## Li8Te3S (Pm-3m)
r²SCAN results
remark: doubtful: it includes the strain energy of another functional's geometry
energy of mixing from Li2S and Li2Te in the Fm-3m structure: 29.55 meV/atom